Simulation summary

Q: What does rev-vdW-DF2//r2SCAN+rVV10 give for the etch step (*C)3Si(OH) + HF(g) + HF(g) → (*C)3SiF + HF(g) + H2O(g) (HF replacing OH, with a second HF as the proton's relay) on 4H-SiC(0001), with one OH on each top Si atom (in-plane supercell area: 0.98 nm2) (remark: r2SCAN+rVV10 missed its lab check on barriers; on the hexagonally stacked one of this polytype's two terraces)?
A: The E$_{a}$ from the adsorbed state is 1.85 eV, the energy of the TS referenced to the separated reactants is 0.90 eV and the E$_{a}$,rev (from the adsorbed products) is 2.05 eV.

Task: estimate the RPBE//r2SCAN+rVV10 result for the ligand transfer Cl* + Hhfac → hfac* + HCl, which hands hfac to a top Mg atom (originally bonded to 5 Cl) on MgCl$_{2}$ (10-14) (in-plane supercell area: 1.56 nm2) (remark: r2SCAN+rVV10 missed its lab check on barriers; a higher saddle may lie on the way; a lower path may exist; the barrier may be largely the molecule's release from another site; the saddle may be that of another motion).
Answer: E$_{a}$ from the adsorbed state 0.53 eV, energy of the TS referenced to the separated reactants 0.71 eV, E$_{a}$,rev (from the adsorbed products) 0.05 eV and effective barrier including desorption, defined as the largest rise from any state to a later state 0.71 eV

Task: estimate the HSE06-D3(BJ)//r2SCAN+rVV10 with a CCSD(T) cluster correction result for the etch step (*NH)(*O)2SiF + HF(g) → (*NH)(*O)SiF2 + *OH (HF breaking the Si-O back bond; NH in place of one of the site's O neighbours) on α-cristobalite SiO2(101) with 4.9 single silanols per nm² (1.63 nm² cell) (remark: r2SCAN+rVV10 missed its lab check on barriers).
Answer: E$_{a}$ (from the adsorbed state) 1.68 eV, ΔE‡ measured from the separated reactants 1.06 eV and reverse barrier height 0.62 eV

Task: estimate the r2SCAN+rVV10 result for the etch step (*Si)SiCl3 + H2O(g) → *SiH + SiCl3(OH)(g) (H2O breaking the last Si-Si back bond) on Si(111) with a monolayer of H (one on each outermost Si atom) (lateral cell size: 1.15 nm²) (remark: this method missed its lab check on barriers).
Answer: E$_{a}$ (from the adsorbed state) 1.76 eV, ΔE‡ measured from the separated reactants 1.55 eV, reverse barrier height measured from the adsorbed product state 2.50 eV and overall reaction barrier, taken as the greatest climb from any state to a later one on the energy profile including desorption 1.76 eV

Q: What does HSE06-D3(BJ)//r2SCAN+rVV10 give for the reaction O-Zr(C5H5)(NMe2)2* + H2O → O-Zr(C5H5)(NMe2)(OH)* + HNMe2 (co-reactant's ligand exchange; following O-H* + ZrCp(NMe2)3 → O-Zr(C5H5)(NMe2)2* + HNMe2; the grafted Zr is bonded to two O of the surface) on hydroxylated (-111) surface of monoclinic ZrO$_{2}$, bearing 4.5 bridging OH groups per square nanometre (1.33 nm² simulation cell) (remark: r2SCAN+rVV10 missed its lab check on barriers; a higher saddle may lie on the way; the barrier may be largely the molecule's release from another site)?
A: The E$_{a}$ from the adsorbed state is 1.81 eV, the apparent barrier referenced to separated reactants is 0.66 eV and the activation energy of the reverse reaction starting from the adsorbed products is 0.81 eV.

Task: estimate the optB88-vdW//r2SCAN+rVV10 result for the reaction CH3S* → CH3* + S* at a full inhibitor layer of methanethiol (bound by MeSH → CH3S* + ½ H2; 6.2 per nm²) on TiN (100), bare (1.78 nm² periodic slab model) (remark: r2SCAN+rVV10 missed its lab check on layers' densities and losses).
Answer: activation energy barrier 1.75 eV

Q: What does rev-vdW-DF2//r2SCAN+rVV10 give for the reaction SiH3CH3(g) → SiH2CH3* + H* (dissociative adsorption) at the two atoms of one dimer (bare Si and bare Si) on clean Si(001)-(2×1) with one subsurface Ga atom just below the reaction site (2.36 nm² simulation cell) (remark: r2SCAN+rVV10 missed its lab check on barriers)?
A: The E$_{a}$ from the adsorbed state is 0.42 eV, the apparent barrier referenced to separated reactants is -0.12 eV, the activation energy of the reverse reaction is 1.95 eV and the E$_{a}$,overall (largest energy increase from any state to a later one) is 0.42 eV.

Q: What does rev-vdW-DF2//r2SCAN+rVV10 give for the reaction N-H* + SiCl4 → N-SiCl3* + HCl on a-Si$_{2}$N$_{2}$O with mixed termination (1.7 NH$_{2}$ + 3.4 OH + 3.4 NH per nm²) (1.18 nm² periodic slab model) (remark: r2SCAN+rVV10 missed its lab check on barriers; its edge-sharing tetrahedra may be unusually reactive; one patch of a glass that a learned potential made; the slab has a lower form)?
A: The activation barrier relative to the adsorbed state is 0.49 eV and the transition-state energy referenced to the reactants at infinite separation is 0.11 eV.

Task: estimate the rev-vdW-DF2//r2SCAN+rVV10 result for the etch step *TiCl3 + HCl(g) → *TiCl3-Cl + H (on 1 O) (HCl splitting its H-Cl bond; once the site has reacted with 3 HCl) on pristine anatase TiO$_{2}$(101) (in-plane supercell area: 1.16 nm2) (remark: not checked against measurements; a higher saddle may lie on the way; a lower path may exist; the saddle covers only a later part of the step; the saddle may be that of another motion).
Answer: E$_{a}$ from the adsorbed state 0.40 eV and energy of the TS referenced to the separated reactants -0.16 eV

Q: What does HSE06-D3(BJ)//r2SCAN+rVV10 give for the reaction Cl* + H* → HCl(g) (recombinative desorption) at neighbouring atoms of two dimers in one row (Ge-Cl and Ge-H) on 2×1 (001) face of Ge with hydrogen on the spectator sites and one dimer made up of the first atom and one Sb atom (Sb without H, 2.56 nm² supercell) (remark: r2SCAN+rVV10 missed its lab check on barriers; no saddle was found)?
A: The reaction barrier is 2.31 eV.

Task: estimate the HSE06-D3(BJ)//r2SCAN+rVV10 result for the ligand transfer F* + BCl3 → Cl* + BFCl2, which hands Cl to a top Si atom (originally bonded to 3 N and 1 F) on (0001) surface of β-Si$_{3}$N$_{4}$ covered with 6.0 F/nm² and 6.0 NH/nm² (in-plane supercell area: 1.50 nm2) (remark: r2SCAN+rVV10 missed its lab check on barriers).
Answer: E$_{a}$ from the adsorbed state 1.58 eV, energy of the TS referenced to the separated reactants 1.16 eV, E$_{a}$,rev (from the adsorbed products) 1.49 eV and effective barrier including desorption, defined as the largest rise from any state to a later state 1.58 eV

Q: What does RPBE//r2SCAN+rVV10 give for the reaction Ru(acac)2(CO)2 → Ru(acac)2(CO)* + CO* (with further changes of bonds; Ru(acac)2(CO)2 = bis(acetylacetonato)dicarbonylruthenium) on clean C54-TiSi$_{2}$(001) surface (1.57 nm² periodic slab model) (remark: r2SCAN+rVV10 missed its lab check on barriers; a lower path may exist; a lower, reacted state exists; includes a rearrangement of the surface; the adsorbed molecule has a nearly broken bond; the slab has a lower form)?
A: The activation barrier relative to the adsorbed state is 1.96 eV.

Task: estimate the HSE06-D3(BJ)//r2SCAN+rVV10 result for the reaction C2H2N3* + H* → triazole at a full inhibitor layer of 1,2,4-triazole (bound by triazole + OH* → C2H2N3* + H2O; 4.2 per nm²) on amorphous HfO2 with 6.7 OH per nm² (1.19 nm² cell) (remark: r2SCAN+rVV10 missed its lab check on layers' densities and losses; one patch of a glass that a learned potential made; other bonds change too).
Answer: activation energy barrier 1.13 eV, heat of reaction at the DFT energy level (ΔE), to adsorbed products 0.28 eV, reaction energy to the separated products 1.89 eV and product desorption energy 1.60 eV

Task: estimate the rev-vdW-DF2//r2SCAN+rVV10 result for the reaction SiH3(NSi2H6) → SiH3* + NSi2H6* on bare W(110) (1.13 nm² cell) (remark: r2SCAN+rVV10 missed its lab check on barriers).
Answer: activation barrier relative to the adsorbed state 0.54 eV and transition-state energy referenced to the reactants at infinite separation -5.45 eV

Q: What does rev-vdW-DF2//r2SCAN+rVV10 give for the reaction CH3(g) + H* → CH4(g) (abstraction by a radical) at a surface C atom on H-covered diamond(001)-2×1 (1.01 nm² simulation cell) (remark: r2SCAN+rVV10 missed its lab check on barriers)?
A: The E$_{a}$ from the adsorbed state is 0.31 eV, the apparent barrier referenced to separated reactants is 0.19 eV, the activation energy of the reverse reaction starting from the adsorbed products is 0.47 eV and the energetic span of the reaction path, desorption included (largest rise from any state to a later one) is 0.31 eV.

Q: What does RPBE//r2SCAN+rVV10 give for the reaction CH3* + H* → CH4(g) (recombinative desorption) at an adatom and the nearest rest atom (Si-CH3 and Ge-H) on otherwise clean Si(111)-2×2 with adatoms (1.54 nm² cell) (remark: r2SCAN+rVV10 missed its lab check on barriers)?
A: The reaction barrier is 2.84 eV and the activation energy of the reverse reaction starting from the adsorbed products is 2.21 eV.

Q: What does rev-vdW-DF2//r2SCAN+rVV10 give for the etch step (*F)2(*O)3AlF → the surface without it + AlF3(g) (AlF3 leaving; once the site has reacted with 3 HF) on α-Al$_{2}$O$_{3}$ (0001), clean surface (in-plane supercell area: 1.37 nm2) (remark: not checked against measurements; it's only for a move to another site; the saddle may be that of another motion)?
A: The activation energy E$_{a}$ is 3.56 eV.

Task: estimate the rev-vdW-DF2//r2SCAN+rVV10 result for the reaction SiH2* → SiH* + H* (decomposition of an adsorbed fragment; the group's H moves to a surface Ge atom that is bonded to its site) bridging neighbouring atoms of two dimers in one row (Ge and Sn) on otherwise clean Ge(001)-2×1 (2.56 nm² cell) (remark: r2SCAN+rVV10 missed its lab check on barriers; the surface rearranged as it relaxed).
Answer: reaction barrier referenced to the starting point of the path 0.81 eV

Q: What does rev-vdW-DF2//r2SCAN+rVV10 give for the etch step NF3(g) → F (on 3 W) + NF2 (on 1 W) (NF3 breaking its N-F bond) on bare WC(0001), ending in W (in-plane supercell area: 0.88 nm2) (remark: not checked against measurements)?
A: The E$_{a}$ from the adsorbed state is -0.02 eV, the energy of the TS referenced to the separated reactants is -0.50 eV, the activation energy of the reverse reaction is 3.43 eV and the E$_{a}$,overall (largest rise from any state to a later one) is 0.00 eV.

Task: estimate the rev-vdW-DF2//r2SCAN+rVV10 result for the reaction N-H* + Ru(acac)3 → N-Ru(acac)2* + Hacac (Ru(acac)3 = tris(acetylacetonato)ruthenium) on AlN(0001), with NH2 on three in four of the top Al atoms and NH3 on the rest (1.00 nm² cell) (remark: r2SCAN+rVV10 missed its lab check on barriers; a higher saddle may lie on the way; crowded by its periodic images; the polar slab has an unscreened field).
Answer: activation barrier relative to the adsorbed state 1.29 eV and transition-state energy referenced to the reactants at infinite separation 0.54 eV

Task: estimate the RPBE//r2SCAN+rVV10 result for the reaction OH* + H2 → H* + H2O on disordered RuO$_{2}$ adlayer on Ru(0001) with surface OH coverage of 3.8 per nm² (model of native RuOx on Ru) (1.57 nm² periodic slab model) (remark: r2SCAN+rVV10 missed its lab check on barriers; its electronic state is in doubt; one patch of a glass that a learned potential made).
Answer: activation barrier relative to the adsorbed state 0.58 eV and transition-state energy referenced to the reactants at infinite separation 0.77 eV

Task: estimate the r2SCAN+rVV10 result for the etch step NF3(g) → 3 F (each on 1 Zr) + N (on 1 N and 2 Zr) (NF3 breaking its N-F bond) on bare ZrN(100) (1.36 nm² cell) (remark: not checked against measurements; no saddle was found).
Answer: activation energy referenced to the starting configuration of the path 0.00 eV

Task: estimate the r2SCAN+rVV10 result for the reaction C4H7O2* → C4H7O* + O* at a full inhibitor layer of butanoic acid (bound by nPrCOOH → C4H7O2* + ½ H2; 6.3 per nm²) on bare Ru(0001) slab (1.57 nm² periodic slab model) (remark: this method missed its lab check on layers' densities and losses).
Answer: activation energy barrier 1.57 eV

Task: estimate the rev-vdW-DF2//r2SCAN+rVV10 result for the etch step CH3Cl(g) → CH3 (on 1 Ge) + Cl (on 1 Ge) (CH3Cl breaking its C-Cl bond) on clean Ge(100) p(2×2) with asymmetric dimers (in-plane supercell area: 1.28 nm2) (remark: not checked against measurements).
Answer: E$_{a}$ from the adsorbed state 0.29 eV, energy of the TS referenced to the separated reactants -0.15 eV, activation energy of the reverse reaction 1.86 eV and E$_{a}$,overall (largest rise from any state to a later one) 0.29 eV

Q: What does HSE06-D3(BJ)//r2SCAN+rVV10 give for the etch step *PH + HF(g) → F (on 2 In) + *PH-H (HF splitting its H-F bond) on InP(100)-(2×2), ending in P dimers with one H each (in-plane supercell area: 1.39 nm2) (remark: not checked against measurements)?
A: The E$_{a}$ from the adsorbed state is 0.73 eV, the energy of the TS referenced to the separated reactants is 0.38 eV and the activation energy of the reverse reaction is 0.73 eV.

Task: estimate the RPBE//r2SCAN+rVV10 result for the reaction Ga (second layer) + Ge (top layer) → Ga (top layer) + Ge (second layer) (direct exchange between the top two layers; the two bonded atoms swap places directly, with no adatom or vacancy to help) on clean germanium (001) surface with a 2×1 reconstruction (2.56 nm² simulation cell) (remark: not checked against measurements).
Answer: reaction barrier 0.71 eV, activation energy of the reverse reaction 1.02 eV and E$_{a}$,overall (largest energy increase from any state to a later one) 0.71 eV

Q: What does r2SCAN+rVV10 give for the reaction nPrCOOH → C4H7O2* + H* (by O-H scission; nPrCOOH = butanoic acid) on bare Cu(111) slab (0.88 nm² periodic slab model) (remark: this method missed its lab check on barriers)?
A: The activation barrier relative to the adsorbed state is 0.67 eV and the transition-state energy referenced to the reactants at infinite separation is -0.15 eV.

Q: What does rev-vdW-DF2//r2SCAN+rVV10 give for the reaction O-H* + O-HfCl3* → (O)2HfCl2* + HCl (later ligand exchange; following O-H* + HfCl4 → O-HfCl3* + HCl; the grafted Hf is bonded to one O and one OH of the surface) on amorphous InGaZnO4 with 6.9 OH per nm² (1.16 nm² cell) (remark: r2SCAN+rVV10 missed its lab check on barriers; a higher saddle may lie on the way; no saddle was found; one patch of a glass that a learned potential made)?
A: The reaction barrier is 1.39 eV.

Task: estimate the RPBE//r2SCAN+rVV10 result for the reaction 2 Sb (top layer) → Sb2(g) + a dimer vacancy (desorption of a group V dimer) at the two atoms of one dimer (bare Sb and bare Sb) on clean Si(001)-2×1, strained by −3.0% in its plane, with its top layer of Sb (2.22 nm² simulation cell) (remark: not checked against measurements; for the first to leave a perfect terrace).
Answer: reaction barrier 2.20 eV, activation energy of the reverse reaction starting from the adsorbed products 0.34 eV and energetic span of the reaction path, desorption included (largest rise from any state to a later one) 2.20 eV

Q: What does rev-vdW-DF2//r2SCAN+rVV10 give for the reaction BuSH → SBu* + H* (by S-H scission; BuSH = butanethiol) on H/Co(0001) (θ = 1 ML, fcc hollows) (0.84 nm² periodic slab model) (remark: r2SCAN+rVV10 missed its lab check on barriers)?
A: The activation barrier relative to the adsorbed state is 0.87 eV and the transition-state energy referenced to the reactants at infinite separation is 0.34 eV.